MgZn3Se3Te(11-20) [R3m, #160], 8.2 Å film / HSE06 / ionization potential (IP): 6.2 eV